Computed values

compound & symmetry & system & lab value & theory & theoretical lowest direct bandgap [eV] \\
\hline
ordered In0.25Al0.75P & P3m1, no. 156 & - & - & hybrid DFT (HSE06) & 2.511 \\
Bi2Te3 & P-3m1, no. 164 & biaxial ε∥ = +1%, (0001) plane & unstrained Bi2Te3 (R-3m): smallest direct gap 0.18 eV & PBE0 & 1.597 \\